First-principles data

Yb2AgAuSb2 (space group P3m1, no. 156), treated as non-magnetic
functional: r²SCAN
V/N: 24.2 Å3/atom